Calculated properties

1. cubic Mn2Cm2O7 (Fd-3m): r2SCAN+U mean atomic volume 11.8 Å^3/atom
2. trigonal Zn7CaO8 (P3m1): DFT-r2SCAN electron mass m* in the basal (ab) plane 0.24 m0, m_e* along c 0.25 m0
3. CaLa2Mg (Immm): DFT-r2SCAN C_abs/V of a small sphere in water (400–700 nm) 23 μm²/μm³, C_abs/V of a small sphere in water (700–1350 nm) 4.7 μm²/μm³
4. orthorhombic InTe3 (Cmcm): r2SCAN+rVV10 C_abs/V of a small sphere in water (400–700 nm) 17 μm²/μm³, C_abs/V of a small sphere in water (700–1350 nm) 3.6 μm²/μm³
5. hexagonal Au2PdMg3La3 (P-62m): DFT-r2SCAN DOS at E_F with SOC 0.78 per eV per atom
6. monoclinic V3IrO9 (C2/c): r2SCAN+U electron effective mass for density of states calculations 2.8 m0, effective density of states in the conduction band at 300 K 1.2e+20 per cm³, energy of the next conduction band above the lowest one 0.03 eV, hole effective mass m_h* 2.3 m0, hole DOS mass m_dh 4.5 m0, effective density of states for holes at T = 300 K 2.4e+20 per cm³
7. tetragonal Pd6VTe (P4/mmm): DFT-r2SCAN elastic stiffness constant C11 218 GPa, elastic stiffness constant C12 136 GPa, elastic stiffness constant C13 128 GPa, elastic stiffness constant C33 203 GPa, elastic stiffness constant C44 39.2 GPa, elastic stiffness constant C66 71.8 GPa
8. tetragonal Pd3TiCa2As4 (P-4m2): DFT-r2SCAN partial DOS of Ca 3d states at E_F per eV and Ca atom 0.15, partial DOS of Ti 3d states at E_F per eV and Ti atom 1.47, partial DOS of Pd 4d states at E_F per eV and Pd atom 0.17, partial DOS of As 4s states at E_F per eV and As atom 0.033, partial DOS of As 4p states at E_F per eV and As atom 0.21
9. rhombohedral Ag8SrTe6 (R-3): r2SCAN+rVV10 Ag 4d electron count per atom (filled states) 9.9, occupied Ag 4d band center relative to the Fermi level -4.18 eV, Te 5s electron count per atom (filled states) 1.9, occupied Te 5s band center relative to the Fermi level -10.91 eV, Te 5p electron count per atom (filled states) 4.7, occupied Te 5p band center relative to the Fermi level -2.20 eV
10. CaLa2GaN (P4/mmm): r2SCAN+rVV10 partial DOS of Ca 3d states at E_F per eV and Ca atom 0.14, partial DOS of La 5d states at E_F per eV and La atom 0.39, partial DOS of La 4f states at E_F per eV and La atom 0.031, partial DOS of Ga 4s states at E_F per eV and Ga atom 0.008, partial DOS of Ga 4p states at E_F per eV and Ga atom 0.53, partial DOS of N 2p states at E_F per eV and N atom 0.016
11. orthorhombic Co2NaF5 (Cmcm): r2SCAN+U elastic stiffness constant C44 20.1 GPa, elastic stiffness constant C55 18.9 GPa, elastic stiffness constant C66 20.6 GPa
12. tetragonal Ni2SrGeAs (I4mm): DFT-r2SCAN CIE L* 75, color coordinate a* -1, CIELAB yellow-blue coordinate b* 12, C*_ab 12